Task: estimate the GW (G0W0 from r2SCAN) result for V substituting for Se (site 1 of 2) in gamma-InSe (R3m) (1 in 14).
Answer: calculated widest gap near the Fermi level 0.388 eV and calculated gap between filled and empty levels 0.388 eV
Experimentally, undoped InSe (rhombohedral, R3m) has a band gap of 1.32 eV (indirect).

Task: estimate the PBEsol+DMFT result for Fe2AlGe (P4/mmm).
Answer: largest lasting moment of a d shell in the paramagnet 0.248 μB and largest instantaneous moment of a d shell 1.638 μB

Task: estimate the GAM result for monoclinic Sn$_{4}$Au$_{2}$Ni (C2/m, No. 12) (remark: doubtful: it includes the strain energy of another functional's geometry).
Answer: energy of formation 0.05 eV/atom

Task: estimate the HSE06 result for Mn2AlSi (P4/mmm).
Answer: net moment 0.72 μB/atom

Task: estimate the r²SCAN result for a Ru$_{Sb}$ center in famatinite (Cu$_{3}$SbS$_{4}$) (1 out of 4).
Answer: lattice constant a 5.315 Å, lattice constant c 10.70 Å, mean distance from the doped site to its 4 nearest neighbours 2.238 Å and change in volume per atom -2.467 %

Q: What does GGA-PBEsol give for Fe substituting for Mo in WMo2Cr (P4/mmm) (1 in 16)?
A: The substitution energy is 0.55 eV.

Q: What does r²SCAN give for an Au$_{Cd}$ center (site 1 of 2) in monoclinic HgCdSSe (Pm, No. 6) (1 out of 8)?
A: The substitution energy is 2.47 eV.

Q: What does HSE06 give for the (100) surface plane of tetragonal MnBaP (P4/nmm, No. 129) (5.7 Å thick)?
A: The net moment is 1.09 μB/atom.